Formula	Case	Theory	Remark	+1/0 CTL referenced to the VBM of amorphous Al2O3 [eV]
an O vacancy with added 2 H near the interface of amorphous Al2O3 on amorphous SiO2	5.2 Å into the amorphous Al2O3 from interface 1	TASK	one site in one model; a metastable level in HSE06; the glass itself may hold the carrier; the passivant doesn't stay bonded at the defect; the same calculation in HSE06 missed its lab check	0.82